Calculated properties

wurtzite AlN (space group P63mc), vacancy of N, charge +2, spin 1/2, about C3v symmetry, nucleus: Al with 3 N at 1.82 Å, 3.66 Å from the atom with the most spin / HSE06 (remark: the isotropic part lacks core polarization) / isotropic component of the aluminum-27 hyperfine interaction: -8.17 MHz / ²⁷Al dipolar hyperfine coupling b (A_∥ = a_iso + 2b): 2.60 MHz
alpha-Al2O3 (space group R-3c), Fe on Al's site, charge -2, spin 3/2, about C3 symmetry, nucleus: Al with 6 O at 1.80 to 2.09 Å, 2.76 Å from the atom with the most spin, mean of 3 alike / r2SCAN on HSE06 geometries (remark: the isotropic part lacks core polarization) / isotropic component of the aluminum-27 hyperfine interaction: -0.72 MHz / ²⁷Al dipolar hyperfine coupling b (A_∥ = a_iso + 2b): 0.89 MHz